Simulation summary

r²SCAN run on monoclinic Rb2H2P2O6·2H2O (space group P21/c, monoclinic) finished: Rb 4p electron count per atom (filled states) = 6.0, occupied Rb 4p band center relative to the valence band maximum = -8.61 eV, H 1s electron count per atom (filled states) = 0.4, occupied H 1s band center relative to the valence band maximum = -6.88 eV, P 3p electron count per atom (filled states) = 1.5, occupied P 3p band center relative to the valence band maximum = -5.15 eV
r²SCAN run on hexagonal SrPd3AuIn (space group P-6m2, hexagonal) finished: size of the Pd NMR quadrupolar coupling C_Q = 128 MHz, highest ν_NQR(Pd) = 38.2 MHz, electric field gradient V_zz at In = -20.5 ×10²¹ V/m², EFG asymmetry parameter η at the In site = 0.00, size of the In NMR quadrupolar coupling C_Q = 382 MHz, highest ν_NQR(In) = 63.7 MHz
r²SCAN run on orthorhombic LaMg7Ni5 (space group Imm2, orthorhombic) finished: formation energy from the elements = -0.08 eV atom⁻¹
r2SCAN+rVV10 run on In2Sb2O5Cl2 (space group P-1) finished: In 5s electron count per atom (filled states) = 0.6, occupied In 5s band center relative to the valence band maximum = -5.31 eV, In 5p electron count per atom (filled states) = 0.7, occupied In 5p band center relative to the valence band maximum = -3.39 eV, Sb 5s electron count per atom (filled states) = 1.5, occupied Sb 5s band center relative to the valence band maximum = -5.90 eV
r²SCAN run on monoclinic Y2CoGa3 (space group Cm, monoclinic) finished: slope of ln(magnetic moment) vs. ln(volume) = 1.09, bulk modulus = 78.4 GPa
r2SCAN+rVV10 run on orthorhombic RbPu2S6 (space group Immm, orthorhombic) finished: atomic volume = 25.1 Å3/atom
r2SCAN+U run on rhombohedral Rb3Ac3PuO8 (space group R-3m, rhombohedral) finished: electric field gradient V_zz at Rb = -7.05 ×10²¹ V/m², EFG asymmetry parameter η at the Rb site = 0.10, size of the Rb NMR quadrupolar coupling C_Q = 22.8 MHz, highest ν_NQR(Rb) = 11.4 MHz, electric field gradient V_zz at Ac = 56.5 ×10²¹ V/m², EFG asymmetry parameter η at the Ac site = 0.38
r²SCAN run on HfPd2Si2 (space group I4/mmm) finished: mean Bader charge on hafnium atoms = 1.75 e, mean Bader charge on palladium atoms = -0.82 e, mean Bader charge on silicon atoms = -0.05 e